crystal & case & functional & remark & result \\
\hline
a free-standing (100) film of 6 cation layers cut from monoclinic (P21/c) Hf0.5Zr0.5O2 & Hf and Zr in alternate planes, with 2 HCl taken up on each face per 27 Å² cell & r2SCAN+rVV10 & not checked against measurements & mean bond length of Cl bound to 1 cation (at the surface) 2.40 Å; mean Bader charge of Cl bound to 1 cation (at the surface) -0.63 e; mean bond length of O bound to 4 cations (at the surface) 2.18 Å; mean Bader charge of O bound to 4 cations (at the surface) -1.34 e; mean bond length of OH bound to 2 cations (at the surface) 2.15 Å; mean Bader charge of OH bound to 2 cations (at the surface) -0.67 e \\
freestanding (010)-oriented monoclinic HfO$_{2}$ (P21/c) thin film with a thickness of 6 cation layers & 2 HCl adsorbed on each surface per 26 Å² cell & r2SCAN+rVV10 & not checked against measurements & mean bond length of Cl bound to 1 cation (at the surface) 2.47 Å; mean Bader charge of Cl bound to 1 cation (at the surface) -0.66 e; mean bond length of Cl bound to 2 cations (at the surface) 2.59 Å; mean Bader charge of Cl bound to 2 cations (at the surface) -0.66 e; mean bond length of O bound to 3 cations (at the surface) 2.10 Å; mean Bader charge of O bound to 3 cations (at the surface) -1.29 e \\
free-standing (110) slab of polar orthorhombic (Pca21) ZrO$_{2}$ with 8 cation layers & top and bottom surfaces each with 3 adsorbed HCl per 37 Å² cell, polar direction c & r2SCAN+rVV10 & not checked against measurements & mean bond length of Cl bound to 1 cation (at the surface) 2.53 Å; mean Bader charge of Cl bound to 1 cation (at the surface) -0.66 e; mean bond length of Cl bound to 2 cations (at the surface) 2.62 Å; mean Bader charge of Cl bound to 2 cations (at the surface) -0.69 e; mean bond length of O bound to 3 cations (at the surface) 2.09 Å; mean Bader charge of O bound to 3 cations (at the surface) -1.30 e \\